In2AlGaSSe3 [Pm] / rev-vdW-DF2 / hole mass (harmonic mean over directions) 0.256 m_e / shear modulus (Hill average) 16.19 GPa / Young's modulus (Hill average) 40.56 GPa / highest zone-centre vibration of the computed cell 369.1 cm⁻¹ / energy of mixing from In2Ga2SSe3 and In2Al2SSe3 in the Pm structure -6.115 meV/atom / Poisson's ratio (Hill average) 0.253
Sn4GeS4Se6 [Cm], two-dimensional crystal, layer number N = 1 / r²SCAN+D3(BJ) / hole mass (harmonic mean over directions) 0.345 m_e
Al3GaN3P [Pm] / mBJ / hole mass (harmonic mean over directions) 0.462 m_e
RhAsP [P21] / rSCAN (remark: doubtful) / hole mass (harmonic mean over directions) 0.489 m_e